First-principles data

MnNbOF5·4H2O [P21] by r²SCAN+rVV10 → volume 10 Å³ per atom
rhombohedral Dy₃Ir₇B₂ [R-3m] by DFT (r2SCAN) → volume 16 Å³ per atom
tetragonal MnPd₄ [I4/m] by DFT (r2SCAN) → volume 15 Å³ per atom
monoclinic LiGaAs₂O₇ [C2] by DFT (r2SCAN) → volume 11 Å³ per atom
orthorhombic SrAuGa [Imm2] by DFT (r2SCAN) → volume 24 Å³ per atom
Sr2CuSeO6 [C2/m] by hybrid DFT (HSE06) → volume 12 Å³ per atom
tetragonal Ti₄GeSb₂ [I4/mcm] by DFT (r2SCAN) → volume 19 Å³ per atom
Mg2CdZnS4 [Pmn21] by r²SCAN+rVV10 → volume 22 Å³ per atom